amorphous phase of GeO₂, one He atom, guest in the most stable position of one cell, its centre 3.21 Å from the nearest atom of the empty glass, nearest guest–host pair He–O at 3.21 Å | r2SCAN+rVV10 (remark: not checked against measurements; a learned potential made the glass) | incorporation energy relative to the isolated gas species (negative if bound): -0.04 eV | solution-energy zero-point correction ΔE_ZPE: 0.01 eV
tetragonal IrO₂ (P4₂/mnm), S in an interstitial position, ground-state configuration, S kicks out O and occupies its site, 1 O neighbours, host O off lattice sites, S supplied by H₂S with H₂ evolved | r2SCAN+rVV10 on rescaled r2SCAN geometries (remark: not checked against measurements) | energy of solution ΔE_sol (ZPE not included): 4.32 eV | zero-point-corrected dissolution energy (zero-point term from r²SCAN): 4.28 eV